DFT results

| Compound | Space group | Method | Psp [μC cm⁻²] | Upper bound on the polarization switching barrier [meV/atom] | Potential-well depth of the polar phase (upper limit) [meV/atom] | Upper bound on the ideal switching field [MV/cm] | Energy difference ΔE (non-polar reference minus polar structure) [meV/atom] |
|---|---|---|---|---|---|---|---|
| TiO(IO3)2 | Cmc21 | r2SCAN+rVV10 | 11.3 | 1.3 | 1.3 | 1.9 | 1.3 |